First-principles data

| Crystal | Symmetry | System | Theory | Remark | Density of states within about 0.2 eV of the Fermi level [states/eV per atom] |
|---|---|---|---|---|---|
| Ti4CO | I41md, no. 109 | (110) slab, d_slab = 9.9 Å | LDA | - | 1.108 |
| Ag5Al6 | C2/m, no. 12 | (001) slab, d_slab = 13.3 Å | HISS | doubtful | 0.334 |